Simulation summary

r2SCAN meta-GGA predicts that Nb3Si (I-4, #82) (r2SCAN structure) has an average Fermi velocity of 1.75 ×10⁵ m/s.

DFT (PBEsol) gives CaCu2Si2 (I4/mmm, #139) (r2SCAN structure) an average Fermi velocity of 8.48 ×10⁵ m/s.

r2SCAN meta-GGA predicts that TaPt3 (Pmmn, #59) (r2SCAN structure, axes a < c < b) has an average Fermi velocity of 4.63 ×10⁵ m/s.

DFT (PBEsol) gives OsSi (Pm-3m) (r2SCAN structure) an average Fermi velocity of 12.1 ×10⁵ m/s.